First-principles data

formula & space group & system & method & remark & substitution energy [eV] \\
\hline
tetragonal Mg$_{2}$ScSn & P4/mmm, No. 123 & Bi on the Sn site (BiSn), site fraction 1/8 & PET-OMAD-S (machine-learned potential) & - & 0.26 \\
K2Mg2AsBi & P4mm & Cu substituting for Mg, 1 in 8 & DFT (LDA) & doubtful: it includes the strain energy of another functional's geometry & 1.74 \\